Compound	Symmetry	System	Method	Remark	Result	experiment
hexagonal MgCN2	#194	-	r2SCAN	-	enthalpy of formation -0.8 eV/atom	MgCN2 (R-3m): formation enthalpy = -0.654 eV/atom (298 K)
LiBa2PtO6	Fm-3m	Pd substituting for Pt, 1 in 4	r2SCAN	-	D(E) averaged from about 0.4 eV below to about 0.4 eV above E_F 0.795 states/eV per atom	-
hexagonal TaAgS2(10-10)	#194	thickness t = 11.4 Å	HISS+SOC	doubtful: it includes the strain energy of another functional's geometry	surface energy 1.1 J/m^2	-
orthorhombic VPd5(100)	#65	thickness t = 3.8 Å	LDA	-	net magnetic moment μ 0.2 μ_B/atom	-
tetragonal La2Ni2Ag(101)	#127	thickness t = 11.8 Å	HISS	-	theoretical E_g 0.0 eV	-
MAX-phase Nb2GaC	-	Ga-site Mg (Mg_Ga), 1 of 8 replaced	r2SCAN	-	D(E) averaged from about 0.4 eV below to about 0.4 eV above E_F 0.384 states/eV per atom	-
corundum-type Ti2O3	R-3c	Mn substituting for Ti, 1 in 16	r2SCAN	-	ΔE_sub 1.9 eV	-
rhombohedral Ge6C	#160	neutral Ge vacancy defect (v_Ge) (site 8 of 12), supercell size: 42 atoms, chemical potential limit: C-rich	HSE06	doubtful: it includes the strain energy of another functional's geometry	formation enthalpy 2.7 eV	-
monoclinic ordered Sc2AgZn0.5Cd0.5	#12	-	r2SCAN	-	atomic volume 20 Å³ per atom	-
MgHgZnS3	P3m1	Ag substituting for Hg (site 2 of 2), 1 in 6	HSE06	-	theoretical largest spacing between adjacent energy levels near the Fermi level 1.887 eV; theoretical energy gap between occupied and unoccupied states 0.000 eV	-
monoclinic Ti2Ta2C3	#12	-	PBEsol	without LO-TO splitting	ω_max(Γ) 717 cm-1	-
In3Al3PAs5	R3	neutral In vacancy, 24-atom cell	r2SCAN	-	average outward displacement of the defect's nearest neighbors -0.217 angstrom; maximum displacement of a host atom from its unrelaxed position 0.376 angstrom	-
monoclinic Mn3FeAl2B4	#8	-	SevenNet-l3i5 (machine-learned potential)	-	G_VRH 108.4 GPa; aggregate Young's modulus Y (VRH) 280.2 GPa; highest Gamma-point phonon wavenumber of the calculated cell 799.0 cm-1; formation energy referenced to the Cmmm phases of Mn2AlB2 and Fe2AlB2 0.232 meV atom⁻¹; polycrystalline Poisson's ratio ν (Hill average) 0.293; aggregate compressional wave velocity V_P 7.974 km/s	-
rhombohedral ordered Ba0.5Sr0.5Se0.5Te0.5(11-20)	#160	thickness t = 9.3 Å	PET-OMAD-S (machine-learned potential)	-	surface energy 0.6 J/m^2	-
orthorhombic Ti6CO2(001)	#58	thickness t = 13.3 Å	MACE-MPA-0 (machine-learned potential)	-	surface energy 1.9 J/m^2	-
tetragonal MnZn	#123	-	PBEsol	-	theoretical E_g 0.0 eV	-